Calculated properties

B4Cr (space group Pnnm, #58), evaluated at temperature T = 300 K by r²SCAN → cubic forces at classical thermal displacements percent of harmonic 13, four phonon percent of heat carrying phonons scattering 3, tunnelling percent of conductivity 0.00
MgZrPd2Sb2 (space group I-42d), at 600 K by r²SCAN → frequency below which heat is carried (50%) 47 cm-1, frequency below which heat is carried (90%) 100 cm-1